Within PBEsol on HSE06 geometries, La on Zr's site next to Sr on Hf's site in HfZrO4 (Pc) (polar orthorhombic phase, Hf and Zr in alternate (001) planes, charge 0, spin 1/2, about C1 symmetry, nucleus: O with 2 Zr at 2.14 to 2.20 Å, 1 Hf at 2.23 Å and 1 O at 2.26 Å, with the most spin) (remark: the defect's images may have set the spin's place) is found to have an isotropic ¹⁷O hyperfine constant A_iso of -33.4 MHz, a ¹⁷O anisotropic hfi parameter (A∥ − a)/2 of -68.1 MHz, a ¹⁷O CQ of -5.65 MHz and a ∫(ρ↑ − ρ↓) dV over the atom's Voronoi cell of 0.440 electrons.

Ca_Ga in β-Ga2O3 (charge +1, spin 1, on the Ga site with 6 O at a mean 2.00 Å, about C1 symmetry, nucleus: O with 3 Ga at 1.91 to 2.06 Å, 4.92 Å from the atom with the most spin) was studied in hybrid DFT (HSE06), where its isotropic ¹⁷O hyperfine constant A_iso equals -37.3 MHz, its ¹⁷O anisotropic hfi parameter (A∥ − a)/2 equals -31.5 MHz, its ¹⁷O CQ equals -2.50 MHz, its EFG asymmetry parameter η equals 0.27, its ∫(ρ↑ − ρ↓) dV over the atom's Voronoi cell equals 0.384 electrons and its l = 0 projected spin population in the atom's PAW sphere equals 0.012 electrons.